First-principles data

When a-Sn₀.₅₁Al₀.₃₁In₀.₁₈Ox is calculated with DFT (r2SCAN) (remark: a learned potential made the glass), the low-frequency dielectric constant is 14.2.

We ran r2SCAN with HSE06's shift on amorphous Si92Zr8 oxynitride with 17% N (remark: a learned potential made the glass) and found that its calculated E_Tauc is 4.93 eV and its refractive index (633 nm) is 1.632.

When a-Ge–Si–Se (36 at.% Ge, 27 at.% Si and 37 at.% Se) is calculated with r2SCAN with HSE06's shift (remark: a learned potential made the glass; this method failed a lab check: Tauc gap, between like materials), the calculated E_Tauc is 0.969 eV.

We ran r2SCAN+rVV10 on amorphous B70H30 at 2.133 g/cm³ (remark: a learned potential made the glass) and found that its modulus of elasticity is 258 GPa, its ⟨CN⟩ is 6.25, its mean bond length ⟨d⟩ is 1.755 angstrom, its formation energy per atom (E_form) is 0.140 eV/atom and its calculated pressure is 17 GPa.

We ran r2SCAN+rVV10 on amorphous silicon-carbon (78 at.% Si and 22 at.% C, 2.419 g/cc) (remark: a learned potential made the glass) and found that its modulus of elasticity is 140 GPa, its mean bond length ⟨d⟩ is 2.178 angstrom, its formation energy per atom (E_form) is 0.265 eV/atom and its calculated pressure is -3.3 GPa.

We ran DFT (r2SCAN) on a-As–Te–Se (39 at.% As, 13 at.% Te and 48 at.% Se) (remark: a learned potential made the glass) and found that its low-frequency dielectric constant is 13.1.

When amorphous Zr67Cu26Ni7 is calculated with DFT (r2SCAN) (remark: a learned potential made the glass), the material density is 7.040 g/cm³, the ⟨CN⟩ is 12.2, the mean bond length ⟨d⟩ is 3.011 angstrom and the formation energy per atom (E_form) is -0.0367 eV/atom.

When a-Sn₀.₅₆Zn₀.₃₁Mg₀.₁₃Ox is calculated with DFT (r2SCAN) (remark: a learned potential made the glass), the low-frequency dielectric constant is 14.4.